DFT results

Compound, Symmetry, Theory, Remark, Theoretical band-gap energy [eV]
Mg(XeF2)2(BF4)2, "Fdd2, No. 43", r²SCAN+rVV10, -, 4.04
Ag2InAlTe4, I-4, DFT-HSE06, -, 1.52
Ba6CoSc2Ta3O18, R-3m, r²SCAN+rVV10, -, 2.45
SrScInO4, "Pmc21, No. 26", DFT-HSE06, -, 4.77
LiLa3Ti2O9, P21/c, DFT-HSE06, -, 4.82
HfNb12O29, "I-4m2, No. 119", DFT-r2SCAN, -, 0.00
Mg3Ga3N5, "P2/m, No. 10", DD-RSH-CAM with spin-orbit coupling, -, 2.87
Lu2ZrS5, "Pnma, No. 62", DFT-HSE06, -, 2.16
CaInF3, "R3m, No. 160", DFT-HSE06, -, 3.95
AuSbTe, "C2/c, No. 15", DFT-HSE06, -, 0.42
AgZn2AlO4, I-42m, DFT-HSE06, -, 1.89
Na2Li2CaBi2, "R-3m, No. 166", HSE06+D3, -, 1.27
ZnIn, "P63/mmc, No. 194", r²SCAN+rVV10, -, 0.00
Li4Ir3F, "P63/mmc, No. 194", r²SCAN+rVV10, -, 0.00
Be2CrTe3, "P42/mmc, No. 131", DFT-HSE06, -, 2.13
CdAsP, "I212121, No. 24", DFT-HSE06, -, 1.17
In4Se, "I4/m, No. 87", r²SCAN+rVV10, -, 0.00
ordered Cs1.5K0.5HfO3, "Ama2, No. 40", DD-r²SCANH with spin-orbit coupling, -, 6.92
Zr5N4, "Cmmm, No. 65", DFT-r2SCAN, -, 0.00
CsRbCdSiSe4, "C2/c, No. 15", DFT-HSE06, -, 2.59
WTeSe, P63mc, r²SCAN+rVV10, -, 0.94
Li3Mn5Ni5Ge5, Pmmn, DFT-r2SCAN, -, 0.00
Rb2Mn3S4, "Ibam, No. 72", DFT-HSE06, -, 3.43
IrTa3O9, P63, r²SCANh, -, 2.76
Sm3AlGeS7, "P63, No. 173", DFT-HSE06, 4f levels left out, 1.85
CuAlSi2As4, "Pc, No. 7", DFT-HSE06, -, 1.43
KGaSb4, "Pnma, No. 62", DFT-HSE06, -, 0.83
disilicon trioxide, "P-62c, No. 190", DFT-r2SCAN, -, 4.79
PbSn2PoTe2, "Pnma, No. 62", DFT-HSE06, -, 0.49
HfTa6O12, "Imm2, No. 44", DFT-r2SCAN, -, 0.00
Be6Si5O12, "I-43m, No. 217", DFT-HSE06, -, 6.14
Sn2As5, C2/m, DFT-HSE06, -, 1.02